First-principles data

an O vacancy with added H near the interface of amorphous Al2O3 on amorphous InGaZnO4, 0.2 Å into the amorphous InGaZnO4 from interface 1
functional: TASK
remark: one site in one model; shallow levels aren't counted; the passivant doesn't stay bonded at the defect; its depth differs with its charge
thermodynamically stable charge state with EF at the valence band maximum of amorphous InGaZnO₄: 3 e
thermodynamically stable charge state for EF at the a-InGaZnO₄ CBM: 1 e

near-interfacial O_i defect in an a-SiO₂/a-InGaZnO₄ stack, within amorphous InGaZnO₄, 1.1 Å off interface 2, attached to 3 In in charge state q = +2, to 1 Ga and 2 Zn in charge state q = -2
functional: TASK
remark: one site in one model; shallow levels aren't counted; the defect moves or rebonds away from this site
thermodynamically stable charge state with EF at the valence band maximum of amorphous InGaZnO₄: 2 e
thermodynamically stable charge state for EF at the a-InGaZnO₄ CBM: -2 e

interstitial O near the interface of amorphous HfO2 on amorphous InGaZnO4, 1.4 Å into the amorphous InGaZnO4 from interface 1, bonded to 1 O at charge +2, bonded to 1 Ga + 3 Zn at charge -2
functional: DFT (r2SCAN)
remark: one site in one model; shallow levels aren't counted; includes a wider rearrangement of the stack; the defect moves or rebonds away from this site
thermodynamically stable charge state with EF at the valence band maximum of amorphous InGaZnO₄: 1 e
thermodynamically stable charge state for EF at the a-InGaZnO₄ CBM: -2 e